DFT results

HfTiTaN₃ (P-3m1), P-3m1 atomic arrangement with 33% mixed pairs
functional: r²SCAN
density of states within about 0.4 eV of the Fermi level: 0.383 states/eV per atom
energy relative to the P3m1 order: 0.439 meV/atom